Calculated properties

At the PBEsol level, a random distribution of Cu on the W sublattice of WC in P-6m2 (11.8 defects per 100 lattice sites, i.e. 24% of the W sublattice) shows a typical nearest-neighbour Cu–Cu separation of 2.76 Å, a typical shortest Cu–W distance for each Cu atom of 2.75 Å, a typical shortest Cu–C distance for each Cu atom of 2.13 Å, a typical nearest-neighbour W–W separation of 2.81 Å, a typical shortest W–C distance for each W atom of 2.12 Å and a typical nearest-neighbour C–C separation of 2.73 Å.